Computed values

anatase TiO2 (space group I41/amd), interstitial O
functional: DD-RSH-CAM
remark: further charges may be stable
E_ZPL (electron capture, initial charge +3): 3.15 eV
relaxation energy for electron capture in charge state +3: 1.42 eV
average phonon energy for electron capture in charge state +3: 102 meV
lower bound on the Huang–Rhys factor S for electron capture in charge state +3: 14.0
classical activation energy for non-radiative electron capture by a centre of charge +3: 0.52 eV
photoluminescence peak energy for radiative recombination of a conduction-band electron with the defect in charge state +3: 1.72 eV